{"formula": "CaGa2Se2Te2", "sg": "Cccm", "xc": "PET-OMAD-S (machine-learned potential)", "bulk modulus K [GPa]": 32}
{"formula": "YPd2Al", "sg": "P63/mmc", "xc": "hybrid DFT (HSE06)", "bulk modulus K [GPa]": 108}
{"formula": "CuScS2", "sg": "I-42d", "xc": "DFT-PBEsol", "bulk modulus K [GPa]": 78}
{"formula": "Ga2SeS", "sg": "P21/m", "xc": "PET-OMAD-S+D3(BJ) (machine-learned potential)", "bulk modulus K [GPa]": 40}
{"formula": "Ni3Mn3Ga2", "sg": "Pmmm", "case": "at the lattice parameters of Ni3Zn3Ga2", "xc": "MACE-MPA-0 (machine-learned potential)", "bulk modulus K [GPa]": 114}
{"formula": "HfAgSi2", "sg": "P4/nmm", "case": "at the lattice parameters of HfCuSi2", "xc": "SevenNet-l3i5 (machine-learned potential)", "bulk modulus K [GPa]": 211}
{"formula": "CdN3", "sg": "P21/c", "xc": "PET-OMat-S+D3(BJ) (machine-learned potential)", "bulk modulus K [GPa]": 42}
{"formula": "MgLiP", "sg": "P4/nmm", "xc": "DFT-PBEsol", "bulk modulus K [GPa]": 60}